Calculated properties

amorphous HfO2 with 6.7 OH/nm², reaction O-H* + MoO2Cl2 → O-MoO2Cl* + HCl at a full inhibitor layer of bis(dimethylamino)dimethylsilane (bound by SiMe2(NMe2)2 + H* → SiC4H12N* + C2H7N; 1.7 per nm²), less one molecule per cell,, 1.19 nm² cell; optB88-vdW//r2SCAN+rVV10 (remark: not checked against measurements; a lower path may exist; from a constrained structure, not a true saddle; includes a rearrangement of the surface; one patch of a glass that a learned potential made; the top may be a constrained point on the way into the layer); ΔETS (vs. separated reactants) -0.73 eV; transition-state energy difference between the inhibited and uninhibited surfaces (inhibited − uninhibited, each at its best site) 0.23 eV
bare Ru(0001) slab, reaction [C6H8]H* + RuO4 → [C6H8]ORuO2(OH)* at a full inhibitor layer of 1-hexyne (bound by BuCCH → C6H9* + ½ H2; 6.3 per nm²), 1.57 nm² cell; r2SCAN+rVV10 (remark: not checked against measurements; an unconfirmed saddle); ΔETS (vs. separated reactants) 0.47 eV
bare W(110), reaction MoO2(acac)2 → C10H13MoO6* + H* (by C-H scission; MoO2(acac)2 = bis(acetylacetonato)dioxomolybdenum) at a full inhibitor layer of aniline (bound by aniline → C6H6N* + ½ H2; 2.7 per nm²), 1.48 nm² cell; r2SCAN+rVV10 (remark: not checked against measurements); ΔETS (vs. separated reactants) -0.51 eV; ΔE‡ (from the adsorbed state) 2.60 eV; transition-state energy difference between the inhibited and uninhibited surfaces (inhibited − uninhibited, each at its best site) 5.79 eV
bare TiN(100), reaction [C4H9S]* + Ru(acac)2(CO)2 → [C4H9S]Ru(acac)2(CO)* + CO (Ru(acac)2(CO)2 = bis(acetylacetonato)dicarbonylruthenium) at a full inhibitor layer of butanethiol (bound by BuSH → C4H9S* + ½ H2; 5.6 per nm²), 1.78 nm² cell; r2SCAN+rVV10 (remark: not checked against measurements; from a constrained structure, not a true saddle; the reference layer relaxed to a lower form); ΔETS (vs. separated reactants) 6.05 eV; ΔE‡ (from the adsorbed state) 6.52 eV
bare Cu(111), reaction [C2H5O]* + Hf(NMe2)4 → NMe2* + [C2H5O]Hf(NMe2)3 (Hf(NMe2)4 = tetrakis(dimethylamido)hafnium) at a full inhibitor layer of ethanol (bound by EtOH → C2H5O* + ½ H2; 4.7 per nm²), 1.48 nm² cell; r2SCAN+rVV10 (remark: not checked against measurements; from a constrained structure, not a true saddle; the top may be a constrained point on the way into the layer); ΔETS (vs. separated reactants) 0.01 eV